First-principles data

formula	space group	case	theory	remark	result
calcium bismuth iodide Ca2BiI	C2/c, monoclinic	-	r²SCAN+rVV10	-	volume 35 Å^3/atom
Cs2Th(AsO4)2	I41/amd, tetragonal	germanium dopant on an arsenic site	r²SCAN	-	RT width of the acceptor PL band 0.74 eV
intermetallic CoCuGa3	P3m1, trigonal	(10-10) face	RPBE	-	RPBE activation energy for H2 dissociation from the gas phase 0.86 eV; H2 dissociation TS energy (RPBE) 0.86 eV; final-state energy EFS for H2 dissociation (adjacent fragments, RPBE) 0.36 eV
silver magnesium chloride AgMgCl3	R-3, rhombohedral	-	r²SCAN	-	ΔHf -1.5 eV/atom
lanthanum rhodium germanide La3Rh4Ge4	I4/mmm, tetragonal	(001) face	r²SCAN	-	work function φ 2.4 eV
zavaritskite (bismuth oxyfluoride)	-	(001) face, atoms: as cut	HSE06, with the vacuum from r²SCAN+rVV10	-	HSE06 ionisation potential (IP) 7.82 eV; depth of the HSE06 conduction band minimum below the vacuum level 3.29 eV
Si: silicon with 1 C and 2 N added, and 1 Si removed, structure fbf3cd	-	-	PBEsol	-	energy relative to the starting structure -3.79 eV
ZrSiTe	P4/nmm	-	GGA-PBE	-	ΔHf -0.8 eV/atom
CuAl2-type iron digermanide	-	-	GGA-PBE	-	volume 14 Å^3/atom
intermetallic WPd2Pt2	R-3m, rhombohedral	-	r²SCAN	-	volume 15 Å^3/atom
LaMgNi4	F-43m	(100) surface	r²SCAN	-	E_surf 1.4 J m⁻²
silicon–germanium with 28% germanium content, grown at 800 °C and doped with gallium to 10^20 atoms/cm³	-	-	r²SCAN	an upper limit	log₁₀ of the concentration of compensating charges in cm⁻³ 12
BaCu2SeS	Pnma, orthorhombic	-	HSE	-	calculated band gap 1.9 eV
Y3Si5 on silicon doped at 2.5 × 10²⁰ cm⁻³ with gallium occupying 1/3 of the sites in plane 1	-	-	GGA-PBEsol	-	work of separation (WoS) 2.95 J m⁻²
Si(NHEt)4, 300 °C	-	-	B3LYP-D3(BJ)	-	TS energy on the oxide surface 0.06 eV; reaction energy on the oxide surface -0.79 eV
Ge: germanium with 1 B and 1 N added, and 3 Ge removed, in charge state −1, structure b357fc	-	-	PBEsol	-	energy relative to the starting structure 0.85 eV